With DFT (r2SCAN), we obtain for the (100) surface of Na3GaO3 in P21/c a surface energy σ of 0.56 J m-2. Calculations on RaSr2(O2)3 in C2/m with DFT (r2SCAN) yield a bulk modulus B of 75 GPa. With r2SCAN+rVV10, we obtain for Tl6W2TeO18 in P321 a bulk modulus B of 141 GPa. With DFT (r2SCAN), we obtain for orthorhombic Mo2PdB2 in Pmmn, #59 a bulk modulus B of 274 GPa. With DFT (r2SCAN), we obtain for the (111) orthorhombic La2Al4O9 surface in Pbam, #55 an ionization potential (IP) of 5.79 eV. With DFT (r2SCAN), we obtain for monoclinic SrTi3O7 in P21/m, #11 a magnetic moment of 0.00 Bohr magnetons per atom. With the study of adsorption in HSE06+D4 (starting from r2SCAN+rVV10's structures), we obtain for the (010) orthorhombic BeGa2Se4 surface in Pmn21, #31 a ΔE_ads(CO) at the HSE06-D4 level of -0.68 eV. Calculations on monoclinic LiAgCaZrF8 in C2, #5 with hybrid DFT (HSE06) yield a computed E_g^dir of 5.69 eV and a density of 4.23 g/cm3. With DFT (r2SCAN), we obtain for cubic Cu7Al in Fm-3m, #225 an equilibrium crystal shape (ECS) elongation of 1, a flatness of the Wulff construction of 1, an area fraction of the dominant facet family in the Wulff shape of 56 %, a weighted surface energy of the Wulff shape of 1.63 J m-2, a formation energy of a 5-nanometer particle of 0.059 eV per atom and a degree of sphericity of the equilibrium crystal habit of 0.94. With DFT (r2SCAN), we obtain for tetragonal Ni8Pt8B in I4/mmm, #139 a max. atomic moment of 0.98 Bohr magnetons, a magnetic polarization J of 0.45 T, a magnitude of the spin polarisation P at the Fermi energy of 55 % and an energy of the lowest non-ferromagnetic order relative to the ferromagnetic state of 38 meV per magnetic atom. With DFT (r2SCAN), we obtain for the (111) surface of Mg10Ni3O16 in Pmmn (no spin) (remark: may be polar) a surface energy σ of 1.55 J m-2. Calculations on tetragonal LuPaO4 in I41/amd, #141 with hybrid DFT (HSE06) yield a volume of 12.5 Å3/atom. Calculations on the (211) B2 CoAl surface in Pm-3m, #221 with DFT (r2SCAN) yield an E_vac − E_F of 4.57 eV. Calculations on KNaLa16Ge8Te9 in P3m1 with DFT (r2SCAN) yield a density of 5.70 g/cm3, a decomposition energy (negative if stable) of 31 meV atom⁻¹, a cohesive energy (E_coh) of 4.77 eV per atom and an electronic density of states at the Fermi level N(E_F) of 0.08 per eV per atom. With DFT (r2SCAN), we obtain for He_i in hexagonal Ca2Mg6ZnN6 in P63/mmc, #194 a binding energy of a single interstitial He atom of -1.04 eV, an effective volume of one added helium atom of 2.3 Å³ and a Δμ_tot of the cell upon incorporation of a single He atom of 0.00 Bohr magnetons. Calculations on orthorhombic La2TiN3 in Immm, #71 with DFT (r2SCAN) yield a computed E_g^dir of 0.53 eV and a computed electronic band gap E_g with SOC included of 0.37 eV.